Crystal	Symmetry	Functional	Volume from machine-learning force field relaxation without DFT refinement [Å³/atom]	Formation energy E<sub>f</sub> from a purely MLIP-based relaxation [eV per atom]	Energy above hull (E<sub>hull</sub>) from relaxation with only a machine learning interatomic potential [meV atom⁻¹]
B<sub>2</sub>Co<sub>9</sub>Y	P6/mmm, No. 191	a learned potential, which relaxed it where DFT didn't	11.33	-0.074	162
ClSTh	Pmmn, No. 59	the learned potential PET-MAD, at its own relaxed structure and not DFT's	29.59	-2.203	138
magnesium molybdate	F-43m, No. 216	a learned potential, which relaxed it where DFT didn't	25.76	-2.347	99
CsCu<sub>4</sub>O<sub>4</sub>	P-6m2, No. 187	the learned potential PET-MAD, at its own relaxed structure and not DFT's	16.25	-0.659	189
Hg<sub>3</sub>S<sub>4</sub>Tl<sub>2</sub>	C2/c, No. 15	a learned potential, which relaxed it where DFT didn't	24.77	-0.282	-9
BaFeSi	P4/nmm, No. 129	a learned potential, which relaxed it where DFT didn't	26.60	-0.251	101
Eu<sub>2</sub>LaNiO<sub>6</sub>	P-1, No. 2	the learned potential PET-OMATPES, at its own relaxed structure and not DFT's	13.70	-2.764	76
CsCu<sub>3</sub>Se<sub>2</sub>	C2, No. 5	a learned potential, which relaxed it where DFT didn't	31.29	-0.471	122
LiNiP	Pnma, No. 62	the learned potential PET-OMATPES, at its own relaxed structure and not DFT's	12.21	-0.721	-20
Cs<sub>2</sub>F<sub>4</sub>NNb	P4mm, No. 99	the learned potential PET-MAD, at its own relaxed structure and not DFT's	23.00	-2.769	3
CsSn<sub>5</sub>V<sub>3</sub>	P6/mmm, No. 191	the learned potential PET-OMATPES, at its own relaxed structure and not DFT's	28.46	-0.103	57